Calculated properties

## Pd8In2As (space group P4/mmm), (100) surface
r²SCAN results
surface energy σ: 1.42 J/m^2

## (2 1 0)-oriented A15 Nb3Sn surface (space group Pm-3n)
r²SCAN results
surface energy σ: 2.02 J/m^2

## (1 1 1)-oriented Gd3AlO surface (space group Pm-3m)
r²SCAN results
surface energy σ: 1.14 J/m^2

## (1 0 -3)-oriented Sc6Ni2N surface (space group P21/c), non-spin-polarized
r²SCAN results
surface energy σ: 1.52 J/m^2

## (1 0 -2)-oriented NaLa2TaO6 surface (space group P21/c)
r²SCAN results
surface energy σ: 1.02 J/m^2

## (11-26)-oriented AsTe3 surface (space group R-3m)
r²SCAN+rVV10 results
surface energy σ: 0.22 J/m^2

## (0 1 0)-oriented PbGa2Te4 surface (space group Cccm)
r²SCAN+rVV10 results
surface energy σ: 0.28 J/m^2

## (10-10)-oriented Dy2Fe14Al3 surface (space group R-3m)
r²SCAN results
surface energy σ: 1.95 J/m^2

## MgCd3S4 (space group Pmn21), (230) surface
r²SCAN results
surface energy σ: 0.49 J/m^2

## (1 1 1)-oriented SmFe4Al8 surface (space group I4/mmm)
r²SCAN results
surface energy σ: 1.75 J/m^2

## (1 0 1)-oriented HfMoN2 surface (space group Pnma)
r²SCAN results
surface energy σ: 2.02 J/m^2

## (0 1 -1)-oriented Cs2PSe5 surface (space group P-1)
r²SCAN+rVV10 results
surface energy σ: 0.22 J/m^2

## (0 1 0)-oriented CIF3 surface (space group Cmce)
r²SCAN+rVV10 results
surface energy σ: 0.10 J/m^2

## CaNdAlO4 (space group I4mm), (101) surface
r²SCAN+U results
surface energy σ: 1.58 J/m^2

## (10-11)-oriented OsAl3 surface (space group P63/mmc)
r²SCAN results
surface energy σ: 1.86 J/m^2

## (2 1 1)-oriented Ti3ZnO surface (space group Pm-3m)
PBEsol results
surface energy σ: 2.03 J/m^2

## (0 1 3)-oriented spinel CuInSnS4 surface (space group Imma)
r²SCAN+rVV10 results
remark: may be polar
surface energy σ: 0.69 J/m^2

## Y2W2O7 (space group R3m), (11-20) surface
r²SCAN results
surface energy σ: 1.39 J/m^2

## Y4C5 (space group Pbam), (201) surface
r²SCAN+rVV10 results
surface energy σ: 1.23 J/m^2

## (0 1 1)-oriented BaIr2In5 surface (space group Immm)
r²SCAN results
surface energy σ: 0.85 J/m^2

## (0001)-oriented hexagonal Co2Ge surface
r²SCAN results
remark: perhaps lowered by a distortion
surface energy σ: 1.24 J/m^2

## (0 0 1)-oriented Zr3TiO8 surface (space group I-42m)
r²SCAN results
surface energy σ: 1.29 J/m^2

## (0 1 2)-oriented ZrGe4O10 surface (space group P-1)
r²SCAN results
surface energy σ: 1.16 J/m^2

## (1 1 2)-oriented GdV2O4 surface (space group I41/amd)
r²SCAN results
surface energy σ: 1.56 J/m^2